Calculated properties

compound; space group; system; theory; result
Na₄RaP₂; R3̄m, rhombohedral; -2% uniaxial strain along [1-100]; r²SCAN; "energy difference ΔE with respect to the unstrained lattice 2.060 meV per atom; uniaxial stress (+ tensile, − compressive) -1.260 GPa"
ordered In₀.₇₅Ga₀.₂₅P₀.₅Sb₀.₅; R3m, rhombohedral; +1.2% biaxial strain in the (0001) plane; HSE; "energy difference ΔE with respect to the unstrained lattice 3.070 meV per atom; mean in-plane stress σ∥ (positive = tensile) 1.404 GPa"
ordered CdS₀.₅Te₀.₅; P4̄m2, tetragonal; +1.2% uniaxial strain along [100]; GGA-PBEsol; "energy difference ΔE with respect to the unstrained lattice 0.552 meV per atom; uniaxial stress (+ tensile, − compressive) 0.538 GPa"
rhombohedral Ba₂BiTaO₆; -; -2% biaxial strain in the (10-10) plane; PET-OMat-S (machine-learned potential); "energy difference ΔE with respect to the unstrained lattice 6.828 meV per atom; mean in-plane stress σ∥ (positive = tensile) -3.728 GPa"
PbSnSSe; R-3m; -2% biaxial strain in the (0001) plane; r²SCAN; "energy difference ΔE with respect to the unstrained lattice 5.578 meV per atom; mean in-plane stress σ∥ (positive = tensile) -1.682 GPa"
MgCN2; R-3m; +1% uniaxial strain along [0001], other dimensions held; DFT-LDA; "energy difference ΔE with respect to the unstrained lattice 1.070 meV per atom; uniaxial stress (+ tensile, − compressive) 4.114 GPa"
wurtzite gallium mononitride; -; +3% shear strain between [0001] and [1-100]; r²SCAN; "energy difference ΔE with respect to the unstrained lattice 3.088 meV per atom; shear stress τ 2.880 GPa"
Au₃VSe₄; P4̄3m, cubic; +1.5% biaxial strain in the (110) plane, other dimensions held; r²SCAN; "energy difference ΔE with respect to the unstrained lattice 2.799 meV per atom; mean in-plane stress σ∥ (positive = tensile) 1.076 GPa"
In₄GeS₃; I4/mmm, tetragonal; +2% uniaxial strain along [100]; PET-OMat-S (machine-learned potential); "energy difference ΔE with respect to the unstrained lattice 2.250 meV per atom; uniaxial stress (+ tensile, − compressive) 1.522 GPa"
ordered CdS₀.₅Se₀.₅; P4̄m2, tetragonal; +1.5% biaxial strain in the (110) plane; r²SCAN; "energy difference ΔE with respect to the unstrained lattice 1.423 meV per atom; mean in-plane stress σ∥ (positive = tensile) 0.629 GPa"
Cu2InGaTe4; I-42m; +1.5% biaxial strain in the (001) plane; DFT-LDA; "energy difference ΔE with respect to the unstrained lattice 2.379 meV per atom; mean in-plane stress σ∥ (positive = tensile) 0.893 GPa"
stibnite Sb2S3; Pnma; -1% uniaxial strain along [001]; rVV10; "energy difference ΔE with respect to the unstrained lattice 0.314 meV per atom; uniaxial stress (+ tensile, − compressive) -0.399 GPa"
Ga2BP3; Cmc21; +0.75% uniaxial strain along [010]; r²SCAN; "energy difference ΔE with respect to the unstrained lattice 0.627 meV per atom; uniaxial stress (+ tensile, − compressive) 1.566 GPa"
Ag2TlBiCl6; R3; +3% biaxial strain in the (0001) plane, other dimensions held; GGA-PBEsol; "energy difference ΔE with respect to the unstrained lattice 9.139 meV per atom; mean in-plane stress σ∥ (positive = tensile) 1.650 GPa"
wurtz-stannite MgCu₂SiSe₄; -; +2.4% uniaxial strain along [010]; GGA-PBEsol; "energy difference ΔE with respect to the unstrained lattice 2.463 meV per atom; uniaxial stress (+ tensile, − compressive) 1.538 GPa"
NbRhSn half-Heusler; -; +1.5% uniaxial strain along [111]; PET-MAD-S 1.6 (machine-learned potential); "energy difference ΔE with respect to the unstrained lattice 2.006 meV per atom; uniaxial stress (+ tensile, − compressive) 2.158 GPa"